Calculations on N migration along a Σ3 [1-10](111) symmetric tilt boundary of bcc-Mo with r2SCAN (remark: this method missed its lab check) yield an energy barrier for interstitial nitrogen migration parallel to [1-10] of 1.89 eV and an energy barrier for interstitial nitrogen migration parallel to [11-2] of 1.93 eV.
Calculations on N diffusion along the coincidence interface of Ru(0001) with TiN(001) (lattices matched 16:11 by surface cells, in-plane rotation 4.3°, TiN lattice strained to fit by 3.1% and -0.2%) with RPBE (remark: the same calculation in r2SCAN missed its lab check; an idealized interface) yield an energy barrier for interstitial nitrogen migration parallel to [2-1-10] of 1.29 eV and an energy barrier for interstitial nitrogen migration parallel to [01-10] of 1.29 eV.